Simulation summary

α-cristobalite SiO2(101) with 4.9 single silanols per nm², band of the antisymmetric Si-H stretch of SiH2 bonded to I and O (one mode per cell) at the reacting site before the step O-SiH2I* + H2O → O-SiH2(OH)* + HI (earlier: SiH2I2 binds at O-H and loses I as HI), 1.6 nm² cell by r2SCAN+rVV10 -> average bond length for the stretching mode 1.472 Å, longitudinal Cartesian force constant between the bonded atoms 17.8 eV/Å²
dimerized Si(100)-(2×1) with one terminal Si-H bond per dimer atom, etch step (*Si)2(*SiH)SnF + HF(g) + H2O(g) → (*Si)2SnF2 + *SiH2 + H2O(g) (HF breaking the Sn-Si dimer bond, with H2O as the proton's relay; Sn in place of the reacting Si atom), cell area 1.18 nm² by RPBE//r2SCAN+rVV10 (remark: r2SCAN+rVV10 missed its lab check on barriers) -> activation energy from the adsorbed state 1.56 eV, ΔETS vs. isolated reactants 1.06 eV, E(TS) − E(adsorbed products) 1.16 eV
gas-phase bond fission of TiHF2 yielding TiF2 + H by ωB97M-V//ωB97X-D3(BJ) (remark: not checked against measurements) -> BDE(0 K) 2.79 eV
clean Mo(110), reaction AlEt3 → C6H14Al* + H* (by C-H scission; AlEt3 = triethylaluminium) at a full inhibitor layer of butanethiol (bound by BuSH → C4H9S* + ½ H2; 5.9 per nm²), 1.54 nm² supercell, gas pressure 10 Pa by transition-state theory on r2SCAN+rVV10 (remark: not checked against measurements; a structure isn't fully relaxed; from a constrained structure, not a true saddle; the final products' energy is unknown; the inhibitors move aside, over an unknown barrier; with estimated vibrations) -> log₁₀ of the net reaction rate per surface site (s⁻¹) at 150 °C, side reactions ignored -31.9, log₁₀ of the net reaction rate per surface site (s⁻¹) at 250 °C, side reactions ignored -26.4, log₁₀ of the net reaction rate per surface site (s⁻¹) at 350 °C, side reactions ignored -22.6